amorphous Ga-Zn mixed oxide with a molar Ga-to-Zn ratio of 5:1, mean spectrum of 64 random O atoms, pristine structure, 1 eV smearing, energy scale set by matching the ZnO peak to experiment; r2SCAN with half a core hole (remark: such values missed their lab check; a learned potential made the glass); photon energy at which the O K-edge absorption cross section first reaches 0.25 Mb 532.77 eV; O K-edge XAS centroid (528–548 eV) 539.31 eV; O K-edge absorption peak energy (single peak) 535.6 eV
HCOOH(ads) → CHOH(ads) + O(ads) on Me-amd-precovered (3.1 nm⁻²) Ru(0001), 1.59 nm² cell, Me-amd: N,N'-dimethylacetamidinate; harmonic transition-state theory on RPBE//rev-vdW-DF2 (remark: an adsorbed state may be short-lived); 300 °C reverse rate constant per site at unit coverages, log10(k/s⁻¹) 3.1
HfSiO4 [I41/amd], F on O's site next to N on O's site, charge -1, spin 1/2, about Cs symmetry, nucleus: Hf with 1 N at 2.08 Å, 6 O at 2.11 to 2.32 Å and 1 F at 2.29 Å, 3.37 Å from the atom with the most spin; r2SCAN on HSE06 geometries (remark: this charge is never the stable one; the isotropic part lacks core polarization); A_iso(¹⁷⁷Hf) 30.3 MHz; ¹⁷⁷Hf dipolar HFC A_dip (A∥ = A_iso + 2A_dip) 1.46 MHz
alpha-quartz SiO2 [P3221], Hg on Si's site, charge -1, spin 1/2, about C2 symmetry, nucleus: O with 1 Si at 1.58 Å and 1 Hg at 2.20 Å, 2.2 Å from the atom with the most spin, mean of 2 alike; r2SCAN on HSE06 geometries; atomic spin population (Voronoi partitioning) 0.225 electrons